Simulation summary

HSE gives interstitial Pd in diamond cubic Si (Fd-3m) (in its lowest form at each charge) a change in formation energy at a hydrostatic volume change of -1.5% (charge 0) of 76 meV, a change in formation energy at a hydrostatic volume change of +1.5% (charge 0) of -71 meV, a change in formation energy at -2% biaxial strain in the (001) plane (charge 0) of 120 meV, a change in formation energy at +2% biaxial strain in the (001) plane (charge 0) of -127 meV, a change in formation energy at -1% strain under uniaxial stress along [110] (charge 0) of 25 meV and a change in formation energy at +1% strain under uniaxial stress along [110] (charge 0) of -32 meV.